{"formula": "bare Al(111)", "case": "ordered monolayer of the thiol C6HF5S (R-SH → RS* + ½ H2, R = pentafluorophenyl), 3.63 molecules per nm², 2 per cell", "xc": "r2SCAN+rVV10 on rev-vdW-DF2 geometries", "remark": "not checked against measurements", "work function Φ of the uncoated substrate [eV]": 4.19}
{"formula": "bare NiAl(110)", "case": "ordered monolayer of the thiol C12H23F3S (R-SH → RS* + ½ H2, R = 12,12,12-trifluorododecyl), 3.46 molecules per nm², 2 per cell", "xc": "optB88-vdW on rev-vdW-DF2 geometries", "remark": "not checked against measurements; noisy by about 0.05 eV", "work function Φ of the uncoated substrate [eV]": 4.88}